Simulation summary

formula	space group	theory	remark	formation enthalpy [eV per atom]
ZrTaSi2O7	C2	GGA-PBEsol	doubtful: a missing or small moment may come from starting with too little spin, or none	-2.66
MgZnZr₆O₂	Fm3̄m, No. 225	GGA-PBEsol	-	-1.15
CdHg₂ZnTe₄	P4̄m2, No. 115	r²SCAN	-	-0.37
K₃Sc₃Te₅Se	Cm, No. 8	PET-OMat-S (machine-learned potential)	-	-1.31
Rb₂H₂S	I4/mmm, No. 139	r²SCAN	-	-0.74
Hf₂Zr₃Rh	R3̄m, No. 166	OFR2	-	-0.20
LuCu₄Au	F4̄3m, No. 216	r2SCAN+rVV10	-	-0.36
InGa₃BSb₅	R3m, No. 160	MACE-MPA-0 (machine-learned potential)	-	0.07
GaAlB₂N₄	Amm2, No. 38	MACE-MPA-0+D3(BJ) (machine-learned potential)	-	-0.89
RbAg₃Te₂	P3̄m1, No. 164	rMS-RPBEl	-	-0.41
Cd₄ZnS₅	I4̄m2, No. 119	LDA	-	-0.71
Cd₃Hg₂STe₄	Imm2, No. 44	PET-OMAD-S (machine-learned potential)	-	-0.31